DFT results

TaTi2Ni3Al18 (space group C2) / SevenNet-l3i5 (machine-learned potential) (remark: doubtful: it relaxed to a cell whose proportions differ from the given one's by over 8%) / volume: 15.3 Å³ per atom
(001)-oriented Ba2Sr2Ca3 surface (space group P-1), 17.4-Å-thick slab / HSE06 / work function: 2.66 eV
Ti5Au2Al (space group I4/mmm) / LDA / density of states within about 0.4 eV of the Fermi level: 1.051 states/eV per atom
BaScAuSe3 (space group P2_1/m) / HSE06 / energy of formation: -1.60 eV per atom